DFT results

(V_O + H) near the interface of amorphous Al2O3 with overlying orthorhombic Hf0.5Zr0.5O2(100), 0.0 Å into the amorphous Al2O3 from interface 1 by HSE06 (remark: one site in one model; a lower structure may be missing; the passivant doesn't stay bonded at the defect; its depth differs with its charge; not checked against measurements) → binding energy (positive if bound) relative to interstitial H 6.5 Å into the orthorhombic Hf0.5Zr0.5O2 (Fermi level at the VBM of orthorhombic Hf0.5Zr0.5O2) 0.77 eV